Simulation summary

Calculations on MgCoO2 (P4/mmm, No. 123) with r²SCAN+U yield a largest atomic moment of 2.57 μB, a magnetisation of 0.00 T and a lead of parallel spins over the best other order of -89 meV per magnetic atom. Calculations on Sc3VO6 (R-3, No. 148) with HSE yield a largest atomic moment of 1.55 μB, a magnetisation of 0.20 T and a lead of parallel spins over the best other order of 3 meV per magnetic atom. Calculations on Mn2CoB2 (P4/mbm, No. 127) with r²SCAN yield a largest atomic moment of 2.78 μB, a magnetisation of 1.78 T, a size of the spin polarisation at Fermi level of 48 % and a lead of parallel spins over the best other order of 95 meV per magnetic atom. Calculations on MnSc2Se2S2 (Imma, No. 74) with r²SCAN yield a largest atomic moment of 4.22 μB, a magnetisation of 0.00 T and a lead of parallel spins over the best other order of -6 meV per magnetic atom. Calculations on Sr2NiRh2 (Cmce, No. 64) with GGA-PBEsol (remark: the magnetic order is undecided) yield a largest atomic moment of 0.37 μB, a magnetisation of 0.09 T, a size of the spin polarisation at Fermi level of 24 % and a lead of parallel spins over the best other order of 0.0 meV per magnetic atom. With r²SCAN, we obtain for Mg3Fe20B6 (Fm-3m, No. 225) a largest atomic moment of 2.59 μB, a magnetisation of 1.78 T, a size of the spin polarisation at Fermi level of 10 % and a lead of parallel spins over the best other order of 142 meV per magnetic atom. Calculations on AgCr2S4 (Fd-3m) with r²SCAN yield a largest atomic moment of 2.72 μB, a magnetisation of 0.46 T, a size of the spin polarisation at Fermi level of 61 % and a lead of parallel spins over the best other order of 45 meV per magnetic atom. Calculations on TiMn2 (P63/mmc, No. 194) with r²SCAN yield a largest atomic moment of 2.85 μB, a magnetisation of 0.00 T and a size of the spin polarisation at Fermi level of 0.00 %.